First-principles data

HfK2Cl2I4 in C2/m by evGW@r2SCAN -> calculated direct gap E_g,dir 5.023 eV
MoHf2 in P-3m1 by SevenNet-l3i5 (machine-learned potential) (remark: without LO-TO splitting) -> top zone-centre optical mode 171 cm-1
AlScN2 in P3m1 by PBEsol -> calculated VBM–CBM gap 3.3 eV
yttrium orthoaluminate in P63cm by MACE-MPA-0 (machine-learned potential) -> formation enthalpy -3.4 eV/atom [lab value: YAlO3 (perovskite, Pnma): formation enthalpy = -1813.4 kJ/mol (298 K)]
Ga2Ag2SeTe3 in C2 by r2SCAN (remark: without LO-TO splitting) -> top zone-centre optical mode 220 cm-1
germanium diarsenide in Pa-3 by r2SCAN -> softest optical mode frequency at q = 0 (negative if unstable) 62.01 cm-1
SrCuGe in P63/mmc, +0.8% biaxial strain in the (11-20) plane by PET-MAD-S 1.6 (machine-learned potential) -> softest optical mode frequency at q = 0 (negative if unstable) 69.42 cm-1
Sr3NF3 in P21/m, on the lattice of Ba3NF3 by HSE06 -> softest optical mode frequency at q = 0 (negative if unstable) -55.53 cm-1
CuPtPd2 in P4/mmm, fixed Pd2PtAu cell by SevenNet-0 (machine-learned potential) -> softest optical mode frequency at q = 0 (negative if unstable) 49.77 cm-1
Co2CaSi2 in I4/mmm, uniaxial [110] strain of +1% by HSE06 (remark: without LO-TO splitting) -> top zone-centre optical mode 403 cm-1
SnAlZr6 in P4/mmm by optB88-vdW -> density of states within about 0.2 eV of the Fermi energy 0.919 states/eV per atom
AuNaCs3I2Cl in Pm by r2SCAN -> atomic volume 49 Å³ per atom